Simulation summary

crystal	space group	functional	remark	energy of mixing from MgSiP2 and BeSiP2 in the I-42d structure [meV/atom]
MgBeSi2P4	I-4	HSE06 hybrid DFT	doubtful: it includes the strain energy of another functional's geometry	56.09